Simulation summary

We ran r2SCAN meta-GGA on In substituting for Cu (site 3 of 3) in η2-AlCu (space group C2/m) (1 in 15) and found that its lattice parameter a is 12.14 Å, its length of lattice vector b is 4.094 Å, its lattice parameter c is 6.971 Å, its average distance from the dopant site to its 11 nearest neighbors is 2.742 Å and its atomic volume change ΔΩ/Ω0 is 3.681 %.
We ran r2SCAN meta-GGA on SrLaPt2P2 (space group P-3m1) and found that its lattice parameter a is 4.174 Å and its lattice parameter c is 8.595 Å.
We ran HSE06 hybrid DFT on a substitutional Mg impurity at the Cd site in Ag2CdSiS4 (space group Pmn2_1) (1 in 4) and found that its lattice parameter a is 7.670 Å, its length of lattice vector b is 7.071 Å, its lattice parameter c is 6.593 Å, its average distance from the dopant site to its 4 nearest neighbors is 2.481 Å and its atomic volume change ΔΩ/Ω0 is -0.743 %.
When a substitutional Si impurity at the In site (next to 4 P) in In3Ga3P2As4 (space group P3m1) (1 in 9) is calculated with r2SCAN meta-GGA, the lattice parameter a is 4.092 Å, the lattice parameter c is 20.15 Å, the average distance from the dopant site to its 4 nearest neighbors is 2.283 Å and the atomic volume change ΔΩ/Ω0 is -1.413 %.
When a substitutional Pd impurity at the Ni site in BaTiNiP2 (space group I-4m2) (1 in 5) is calculated with r2SCAN meta-GGA, the lattice parameter a is 3.962 Å, the lattice parameter c is 13.04 Å, the average distance from the dopant site to its 4 nearest neighbors is 2.501 Å and the atomic volume change ΔΩ/Ω0 is 1.313 %.
When a substitutional Ag impurity at the Hg site in stannite-type Cu2HgSiTe4 (1 in 5) is calculated with r2SCAN meta-GGA, the lattice parameter a is 6.137 Å, the lattice parameter c is 11.81 Å, the average distance from the dopant site to its 4 nearest neighbors is 2.777 Å and the atomic volume change ΔΩ/Ω0 is -0.686 %.
We ran r2SCAN meta-GGA on Y3Zn2Ga (space group P4/mmm) and found that its lattice parameter a is 3.561 Å, its lattice parameter c is 10.74 Å, its mass density is 5.698 g/cm3, its nearest-neighbor distance averaged over all atoms is 3.082 Å and its minimum atomic pair distance r_min is 3.067 Å.
We ran r2SCAN meta-GGA on Ge5Te6 (space group C2/m) and found that its lattice parameter a is 7.168 Å, its length of lattice vector b is 12.56 Å and its lattice parameter c is 7.146 Å.
When a substitutional Te impurity at the Sb site (site 2 of 2) in Y5ScSb6 (space group C2/m) (1 in 18) is calculated with r2SCAN meta-GGA, the lattice parameter a is 7.538 Å, the length of lattice vector b is 13.07 Å, the lattice parameter c is 7.542 Å, the average distance from the dopant site to its 6 nearest neighbors is 3.133 Å and the atomic volume change ΔΩ/Ω0 is 0.000 %.
We ran r2SCAN+rVV10 on a substitutional P impurity at the Te site (site 1 of 3) in Ta2Mo2Se5Te3 (space group P3m1) (1 in 9) and found that its lattice parameter a is 3.452 Å, its lattice parameter c is 26.84 Å, its average distance from the dopant site to its 3 nearest neighbors is 2.452 Å and its atomic volume change ΔΩ/Ω0 is -1.024 %.
When Cd substituting for Cu (site 3 of 3) in Ni6Cu5Al (space group Immm) (1 in 15) is calculated with r2SCAN meta-GGA, the lattice parameter a is 3.633 Å, the length of lattice vector b is 6.820 Å, the lattice parameter c is 10.86 Å, the average distance from the dopant site to its 12 nearest neighbors is 2.588 Å and the atomic volume change ΔΩ/Ω0 is 2.023 %.
When Br substituting for Se (site 1 of 2) in Y8Ge3TeSe4 (space group R-3m) (1 in 8) is calculated with r2SCAN meta-GGA, the lattice parameter a is 8.336 Å, the lattice parameter c is 20.36 Å, the average distance from the dopant site to its 6 nearest neighbors is 2.955 Å and the atomic volume change ΔΩ/Ω0 is 0.210 %.